In<sub>3</sub>GaAl<sub>2</sub>Sb<sub>6</sub> (space group Cm) was studied in DFT (r2SCAN), where its average distance from Ga to its 4 nearest neighbors equals 2.674 Å and its average distance from In to its 4 nearest neighbors equals 2.821 Å.
Within rMS-RPBEl, LaCu2BiO2Se2 (space group P4mm) (+1.5% biaxial strain in the (100) plane) (remark: doubtful: the cell may not be fully relaxed) is found to have a total energy per atom referenced to zero strain of 3.126 meV atom⁻¹ and an average in-plane stress (σ<sub>xx</sub> + σ<sub>yy</sub>)/2 (tensile > 0) of 1.992 GPa.